Simulation summary

LAK on r²SCAN geometries predicts that an O atom (bonded to 3 In; 2.87 Å from the defect) at an O vacancy (charge 0; the missing O was bonded to 1 In and 2 Zn; nearest metals Zn at 1.7 Å, Zn at 1.7 Å, In at 2.5 Å, Ga at 3.6 Å and Zn at 3.6 Å) in a-InGaZnO₄ obtained at a quenching rate of 270 K ps⁻¹ (remark: such values missed their lab check; a learned potential made the glass) has a nuclear quadrupole coupling constant C_Q of ¹⁷O of 4.96 MHz. LAK on r²SCAN geometries predicts that an O atom (bonded to 3 Ga at 1.87 to 1.92 Å) in a-In–Ga–Zn–O with cation ratio In:Ga:Zn = 1:1:4 (defect-free, melt-quenched sample 3) (remark: such values missed their lab check; a learned potential made the glass) has a nuclear quadrupole coupling constant C_Q of ¹⁷O of 5.15 MHz. r2SCAN gives an O atom (bonded to 2 In and 2 Zn; 3.45 Å from the defect) at interstitial H (charge +1; as a hydroxyl; nearest metals In at 2.5 Å, In at 2.7 Å, In at 2.7 Å, Zn at 2.8 Å and Zn at 3.0 Å) in a-In–Ga–Zn–O with cation ratio In:Ga:Zn = 5:1:6 (remark: such values missed their lab check; a learned potential made the glass) a nuclear quadrupole coupling constant C_Q of ¹⁷O of 1.89 MHz and a η (EFG) of 0.12. HSE06 on r²SCAN geometries gives an O atom (bonded to 1 In, 1 Ga and 2 Zn; 2.88 Å from the defect) at interstitial H (charge -1; as H on metal; nearest metals Ga at 1.8 Å, Zn at 1.9 Å, In at 2.0 Å, Ga at 3.3 Å and Zn at 3.7 Å) in a-In–Ga–Zn–O with cation ratio In:Ga:Zn = 2:2:1 (remark: such values missed their lab check; a learned potential made the glass; usually not the lowest form at this charge) a nuclear quadrupole coupling constant C_Q of ¹⁷O of -3.72 MHz. HSE06 on r²SCAN geometries gives an O atom (bonded to 3 Ga; 3.49 Å from the defect) at an O vacancy (charge +2; the missing O was bonded to 2 Ga and 1 Zn; nearest metals Zn at 2.6 Å, Ga at 2.9 Å, Ga at 3.0 Å, Ga at 3.1 Å and Ga at 3.2 Å) in amorphous gallium zinc oxide with an atomic Ga:Zn ratio of 2:1 (remark: such values missed their lab check; a learned potential made the glass) a nuclear quadrupole coupling constant C_Q of ¹⁷O of 4.53 MHz. HSE06 on r²SCAN geometries predicts that an O atom (bonded to 1 In and 2 Ga at 1.81 to 2.21 Å) in amorphous indium gallium oxide with an atomic In:Ga ratio of 1:1 (defect-free, melt-quenched sample 4) (remark: such values missed their lab check; a learned potential made the glass) has a nuclear quadrupole coupling constant C_Q of ¹⁷O of 5.13 MHz. r2SCAN gives an O atom (bonded to 2 In and 2 Zn; 3.44 Å from the defect) at interstitial H (charge +1; as a hydroxyl; nearest metals Zn at 2.5 Å, Zn at 2.6 Å, Zn at 2.6 Å, Zn at 2.9 Å and Zn at 3.0 Å) in a-In–Ga–Zn–O with cation ratio In:Ga:Zn = 1:1:2 (remark: such values missed their lab check; a learned potential made the glass; includes a lasting rearrangement of the glass) a nuclear quadrupole coupling constant C_Q of ¹⁷O of -2.81 MHz and a η (EFG) of 0.39. r2SCAN predicts that an O atom (bonded to 1 In, 1 Ga and 1 Zn at 1.81 to 2.15 Å) in amorphous In-Ga-Zn oxide (In:Ga:Zn = 2:1:2) (defect-free, quenched sample 3) (remark: such values missed their lab check; a learned potential made the glass) has a nuclear quadrupole coupling constant C_Q of ¹⁷O of 5.13 MHz and a η (EFG) of 0.42.